Simulation summary

Formula	System	Method	Remark	E$_{seg}$ relative to an interstitial site in bulk Rh (negative if bound) [eV]
O segregated at the Σ3 (111)[1$\bar{1}$0] symmetric tilt grain boundary in fcc Rh	ground-state interstitial site, Γ = 1/0.75 atoms/nm²	r2SCAN	this method missed its lab check	-0.04